r2SCAN gives TiCr₄Se₈ (space group P3̄m1, No. 164) a N(E) within ~0.4 eV of EF of 0.319 states/eV per atom, a spin polarisation near the Fermi level of 48.40 % and a maximum local spin moment of 3.016 μB.
LDA gives MnGeSe4 (space group P2/m) (spins alternating (100) planes) a N(E) within ~0.4 eV of EF of 0.444 states/eV per atom and a maximum local spin moment of 2.602 μB.
vdW-DF-cx gives TaSe₅ (space group Cmcm, No. 63) (at 1.5 GPa) a N(E) within ~0.4 eV of EF of 0.350 states/eV per atom.
HSE06 predicts that CrNbHfN₃ (space group C2/m, No. 12) (remark: not the ground state) has a N(E) within ~0.4 eV of EF of 0.231 states/eV per atom, a spin polarisation near the Fermi level of 12.75 % and a maximum local spin moment of 3.095 μB.